[LAK on r2SCAN geometries] α-Ga2O3 (R-3c) with In on 1.56% of the Ga sites (6.5×10²⁰ cm⁻³), periodic array of neutral dopants, at the undoped r2SCAN lattice, no spin-orbit coupling (remark: the same calculation in HSE06 missed its lab check): calculated ΔEg on doping (host-like band edges) = 0.006 eV
[HISS + transition-state theory with a kT/h prefactor] V_O near the SiO2/Al0.25Ga0.75N interface on the polar faces of Al0.25Ga0.75N, 3.0 Å into the amorphous SiO2 from interface 1, the metal face, (0001), of Al0.25Ga0.75N against SiO2, total charge 0, reaction: Si-Si + H2O → Si-OH + H-Si (remark: one path at one site in one model; the molecule starts bonded to another atom; may include a change elsewhere in the stack; more than one step, with one saddle converged; not checked against measurements): log10 kf (kf in s⁻¹, ZPE-corrected) at 125 °C = -32.2, log10 kf (kf in s⁻¹, ZPE-corrected) at 400 °C = -13.5
[r²SCAN] polar orthorhombic ZrO2 (S.G. 29, Pca21), 3.12% O site vacancies, uncompensated, clamped to the polar phase's (111) plane at +2% biaxial strain, in its own lowest orientation, Zr32O62 cell (remark: not checked against measurements): energy above the polar Pca2_1 film = 0.2 meV per formula unit
[harmonic transition-state theory on RPBE//rev-vdW-DF2] TiI4(ads) → TiI3(ads) + I(ads) on Al3Ti(110) (Al termination, Ti precoverage 17.9 nm⁻²), 1.4 nm² cell (remark: the program warned about an electronic state; it may split as it lands; may be too fast, as any rise to the separated fragments isn't counted): log10(kf/s⁻¹) at 200 °C = 12.2, log10(kf/s⁻¹) at 300 °C = 12.3, log10(kf/s⁻¹) at 400 °C = 12.3